## unsupported (101) nanosheet comprising 16 cationic layers of orthorhombic Pca21-ZrO2, polar axis c, bare, faces named by its polarization as cut
r2SCAN+rVV10 results
remark: not checked against measurements; the film left that phase as it relaxed, and what it became depends on the search
mean cation Bader charge in cation layer 13 (counted from the polarization's positive face): 2.68 e
mean cation Bader charge in cation layer 14 (counted from the polarization's positive face): 2.68 e
mean cation Bader charge in cation layer 15 (counted from the polarization's positive face): 2.65 e
mean cation Bader charge in cation layer 16 (counted from the polarization's positive face): 2.60 e